DFT results

zinc-blende gallium monoarsenide(110) slab, 16.1 Å film | PBEsol | ionization potential: 4.9 eV; vs lab value: ionisation energy = 5.4 eV (single crystal, (110) face, cleaved surface, photoelectric yield spectra)